Calculated properties

An ultrathin sheet of SnNbSe2Te2 (+4.8% biaxial strain in its plane) was studied in SevenNet-l3i5 (machine-learned potential), where its energy relative to the unstrained cell equals 23.10 meV/atom and its mean in-plane stress, positive in tension equals 1.442 N/m.

Cd2Mg (Fd-3m) was studied in DFT (r2SCAN), where its calculated band gap equals 0.00 eV.

Within r²SCAN+D3(BJ), tin(IV) chloride (P2/c) (+2.4% biaxial strain in the (001) plane) is found to have a longest distance from Cl to its first shell of neighbours of 2.603 Å and a strain normal to the (001) plane of -1.039 %.

Sn2W2SSe7 (Pm) was studied in DFT (LDA), where its volume equals 24.3 Å³/atom.